{"formula": "Cu (111)/monazite-structured LaPO4 (001)", "xc": "r2SCAN+rVV10 with HSE06 band edges", "n-type SBH [eV]": 3.31}
{"formula": "AlGaAs2 (001) covered by PtSn", "xc": "r2SCAN with HSE06 band edges", "remark": "this method failed its lab check", "n-type SBH [eV]": 1.00, "p-type SBH [eV]": 0.74}
{"formula": "ML InSe contacted by Tl (0001)", "xc": "r2SCAN+rVV10 with HSE06 band edges", "remark": "this method failed a lab check: a barrier's change between two contacts, against spectra", "n-type SBH [eV]": 0.057, "p-type SBH [eV]": 2.355}
{"formula": "Rh(001) on SrF2(111) (fluorite structure)", "xc": "r2SCAN+rVV10 with HSE06 band edges", "n-type SBH [eV]": 3.85}
{"formula": "CuGa2 on β-Ga2O3(010)", "xc": "r2SCAN with HSE06 band edges", "remark": "this method failed its lab check", "n-type SBH [eV]": 0.58, "p-type SBH [eV]": 3.61}
{"formula": "hexagonal LaZn5 (0001)/rhombohedral La4Ti3O12 (0001) contact", "xc": "r2SCAN+rVV10 with HSE06 band edges", "remark": "this method failed a lab check: a barrier's change between two metals on one substrate", "n-type SBH [eV]": 0.41, "p-type SBH [eV]": 4.08}
{"formula": "amorphous Y0.5Zr0.5O1.5N0.17 on GaN", "xc": "r2SCAN with hybrid band edges", "remark": "a learned potential made the glass; this method failed a lab check: barrier for electrons", "conduction band offset (Y0.5Zr0.5O1.5N0.17 minus GaN) [eV]": 1.113}
{"formula": "hexagonal Ta2GaC (0001)/tetragonal Li2CN2 (101) contact", "xc": "r2SCAN+rVV10 with HSE06 band edges", "remark": "this method failed a lab check: a barrier's change between two metals on one substrate", "n-type SBH [eV]": 1.98, "p-type SBH [eV]": 2.94}
{"formula": "a-SiTiO4 deposited on 3C-SiC", "xc": "r2SCAN with hybrid band edges", "remark": "a learned potential made the glass; this method failed its lab check", "conduction band offset (SiTiO4 minus 3C-SiC) [eV]": 1.891, "valence band offset (barrier for holes from 3C-SiC into SiTiO4) [eV]": 2.466}
{"formula": "Y_Ni at the NiSi(100)/Si(111) interface", "case": "1.3 x 10^14 cm^-2", "xc": "r²SCAN", "remark": "another sort of site lies lower; a lone dopant may differ; an idealized interface; this method failed its lab check", "electron SBH [eV]": 0.25, "hole Schottky barrier height [eV]": 0.52}
{"formula": "Si (110) covered by ZrSi2, with interfacial Bi", "xc": "r2SCAN with HSE06 band edges", "remark": "this method failed its lab check", "n-type SBH [eV]": 0.36, "p-type SBH [eV]": 0.75}
{"formula": "monolayer PdSe2 on Nb2CS2", "xc": "r2SCAN+rVV10 with HSE06 band edges", "remark": "this method failed a lab check: a barrier's change between two contacts, against spectra", "n-type SBH [eV]": 1.734, "p-type SBH [eV]": 0.511}
{"formula": "GaP (110) covered by ErAu", "xc": "r2SCAN with HSE06 band edges", "remark": "this method failed its lab check; 4f levels left out", "n-type SBH [eV]": 1.02, "p-type SBH [eV]": 1.21}
{"formula": "4H-SiC (000-1) covered by MoRh3", "xc": "r2SCAN with HSE06 band edges", "remark": "this method failed its lab check", "n-type SBH [eV]": 1.12, "p-type SBH [eV]": 2.02}
{"formula": "Ge (110) covered by Tl", "xc": "r2SCAN with HSE06 band edges", "n-type SBH [eV]": 0.57, "p-type SBH [eV]": 0.09}
{"formula": "a-Ta0.9Si0.1O1.78N0.45 deposited on GaN", "xc": "r2SCAN with hybrid band edges", "remark": "a learned potential made the glass; this method failed a lab check: barrier for electrons", "conduction band offset (Ta0.9Si0.1O1.78N0.45 minus GaN) [eV]": 0.983}
{"formula": "cubic Rh (111)/hexagonal CaAgP (10-10) contact", "xc": "r2SCAN+rVV10 with HSE06 band edges", "remark": "this method failed a lab check: a barrier's change between two metals on one substrate", "n-type SBH [eV]": -0.08, "p-type SBH [eV]": 0.22}
{"formula": "diamond (001) covered by ScGa2", "xc": "r2SCAN with HSE06 band edges", "remark": "this method failed its lab check", "n-type SBH [eV]": 4.10, "p-type SBH [eV]": 1.20}
{"formula": "cubic Mo3Ge (100)/tetragonal AuI (001) contact", "xc": "r2SCAN+rVV10 with HSE06 band edges", "remark": "this method failed a lab check: a barrier's change between two metals on one substrate", "n-type SBH [eV]": 2.00, "p-type SBH [eV]": 0.10}
{"formula": "GaP (110) covered by Nb3Rh", "xc": "r2SCAN with HSE06 band edges", "remark": "this method failed its lab check", "n-type SBH [eV]": 1.05, "p-type SBH [eV]": 1.18}
{"formula": "GaP (110) covered by NbSn2", "xc": "r2SCAN with HSE06 band edges", "remark": "this method failed its lab check", "n-type SBH [eV]": 1.29, "p-type SBH [eV]": 0.94}
{"formula": "a-Si0.8Ga0.2O1.9 deposited on GaN", "xc": "r2SCAN with hybrid band edges", "remark": "a learned potential made the glass; this method failed a lab check: barrier for electrons", "conduction band offset (Si0.8Ga0.2O1.9 minus GaN) [eV]": 2.842}
{"formula": "Si (001) covered by Er5Si3, with interfacial Y", "xc": "r2SCAN with HSE06 band edges", "remark": "this method failed its lab check; 4f levels left out", "n-type SBH [eV]": 0.21, "p-type SBH [eV]": 0.91}
{"formula": "ZnSe (110) covered by Nb3Ge", "xc": "r2SCAN with HSE06 band edges", "remark": "this method failed its lab check", "n-type SBH [eV]": 0.42, "p-type SBH [eV]": 1.87}